First-principles data

When Hf2Ir3Ni4 [C2/m] is calculated with PET-OMat-S (machine-learned potential) (remark: without LO-TO splitting), the ω_max(Γ) is 307 cm⁻¹.